First-principles data

crystal	symmetry	system	functional	result
MnTcF6	Fm-3m	no spin	GGA-PBEsol	a-axis length 7.655 Å; mass density 3.952 g/cc; average nearest-neighbor distance ⟨dNN⟩ 1.882 Å
RbCaClBr2	Cmcm	in the KCaClBr2 lattice	GGA-PBEsol	Debye temperature from elastic constants 197.3 K
L12 TiPd3	-	-	GGA-PBEsol	minimum optical phonon frequency ω_min at the Γ point (imaginary modes negative) 143.9 cm-1
Ni2CuAl	P4/mmm	-	PET-OMat-S (machine-learned potential)	bulk elastic modulus 169 GPa